Calculated properties

## monoclinic hafnium dioxide in P2$_1$/c, Se$_{\mathrm{O}}$ defect, O site, CN = 3 (Hf), d$_{avg}$ = 2.08 Å, M = 0 μB (q = +4), 1 μB (q = +3), metastable at q = +4
DFT-HSE06 results
remark: it has rearranged away from the named sites; one charge is never the lowest (negative U)
transition level above valence band (+4/+3): 1.82 eV
transition level below conduction band (+4/+3): 3.90 eV

## the reaction 15 Ni2Si(s) + Ni(iPr-amd)2(g) → Ni31Si12(s) + Si3N4(s) + 15/2 C(s) + 17/2 CH4(g), iPr-amd: N,N'-diisopropylacetamidinate
optB88-vdW//rev-vdW-DF2 results
remark: this method missed its lab check, putting depositions too far uphill
electronic reaction energy: -9.97 eV
reaction free energy with each gas at 1 bar (200 °C): -15.07 eV
reaction free energy with each gas at 1 bar (300 °C): -15.97 eV
reaction free energy with each gas at 1 bar (400 °C): -16.85 eV

## ZrF$_4$ (β polymorph), ($\bar{1}$11) surface, reaction Zr* + pyridine(g) → Zr(py)* (py = pyridine) at a top Zr atom (originally bonded to 6 F), surface unit cell of 1.80 nm²
ωB97M-V//r2SCAN+rVV10 results
remark: not checked against measurements; a state may be metastable
reaction energy of the ligand's uptake: -1.26 eV

## 4H-silicon carbide in P6$_3$mc, O$_{\mathrm{C}}$-V$_{\mathrm{Si}}$ complex, 4H polytype, charge -1, spin 1/2, on the hexagonal site of C and the quasi-cubic site of Si, about C1 symmetry, nucleus: C with 3 Si at 1.78 to 1.79 Å, 3.37 Å from the atom with the most spin
DFT-HSE06 results
principal ¹³C hyperfine value (smallest in size): 12.4 MHz
principal ¹³C hyperfine value (middle in size): 12.5 MHz
principal ¹³C hyperfine value (largest in size): 31.0 MHz
core-polarization part of the isotropic ¹³C hyperfine coupling: -6.67 MHz

## tetragonal tungsten disilicide in I4/mmm, freestanding 1.17 nm (001) film, 9 atomic planes, Si termination top and bottom, bulk-truncated d$_{12}$(Si–W) = 1.29 Å, 300 K, I ∥ [110]
RPBE on rescaled r2SCAN geometries results
remark: not checked against measurements
ballistic conductance per width (Fermi level shifted by -0.2 eV): 7.22 G₀/nm
ballistic conductance per width (Fermi level shifted by -0.1 eV): 5.71 G₀/nm
ballistic conductance per width (Fermi level shifted by +0.1 eV): 7.66 G₀/nm
ballistic conductance per width (Fermi level shifted by +0.2 eV): 8.83 G₀/nm

## (001)-(2×1) surface of Ge, clean away from the reaction site, reaction H* + H* → H2(g) (recombinative desorption) at neighbouring atoms of two dimers in one row (Ge-H and Si-H), surface cell area 2.56 nm²
RPBE//r2SCAN+rVV10 results
remark: not checked against measurements
reaction energy (to the separated products): 0.86 eV
reaction energy (to the adsorbed products, before desorption): 1.03 eV

## amorphous In-Ga-Zn oxide (In:Ga:Zn = 1:3:6), Ga atom (bonded to 4 O; 3.88 Å from the defect) at interstitial H (charge -1; as a hydroxyl; nearest metals Zn at 2.3 Å, Zn at 2.4 Å, Ga at 2.4 Å, Zn at 2.7 Å and Zn at 2.9 Å)
HSE06 on r2SCAN geometries results
remark: such values missed their lab check; a learned potential made the glass; metals trap two of the electrons, and in HSE06 such forms are almost never as stable as charge +1
quadrupole coupling C_Q of ⁷¹Ga: -12.4 MHz

## low quartz (silicon dioxide), F$_{\mathrm{O}}$-V$_{\mathrm{O}}$ complex, charge +1, atom: F with 2 Si at 1.73 to 1.83 Å, part of the defect
r2SCAN ΔSCF results
remark: such values missed their lab check, which had only other elements
core-level F 1s binding-energy shift (relative to F on O's site at charge +1): -0.66 eV
initial-state part of the F 1s shift (relative to F on O's site at charge +1): -0.42 eV
final-state (screening) part of the F 1s shift (relative to F on O's site at charge +1): -0.24 eV

## near-interface W_Ga plus H in an a-SiO$_2$/a-InGaZnO$_4$ stack, distance from interface 1 into the amorphous InGaZnO$_4$: 6.1 Å
HISS results
remark: one site in one model; includes a wider rearrangement of the stack; not checked against measurements
binding energy (positive if bound) relative to a free H atom (charge +2 before and after): 2.36 eV
binding energy (positive if bound) relative to a free H atom (Fermi level at the CBM of amorphous InGaZnO4): 2.36 eV

## reaction CH$_3$C(O)$_2$CHC(CH$_2$)O* + O* → CH$_3$C(O)$_2$CHC(CH)O* + OH* on the Ru(10$\bar{1}$5) surface
RPBE//rev-vdW-DF2 results
activation barrier from the separately adsorbed reactants: 2.06 eV

## silicon dangling bond back-bonded to three oxygen atoms near the interface of SiO$_2$ with Si$_{0.75}$Ge$_{0.25}$(001) coherently strained to Si, 3.6 Å into the amorphous SiO2 from interface 2, total charge 0, reaction: Si-H + HCl → Si-Cl + H2
RPBE results
remark: one path at one site in one model; not checked against measurements
forward barrier: 1.46 eV
reverse barrier: 1.86 eV
reaction energy (final less initial state): -0.40 eV

## clean InAs(110), reaction Ga (adatom) + In (top layer) → Ga (top layer) + In (adatom) (an adatom's exchange into the top layer), 1.57 nm² cell
HSE06-D3(BJ)//r2SCAN+rVV10 results
remark: not checked against measurements
reaction energy: -0.31 eV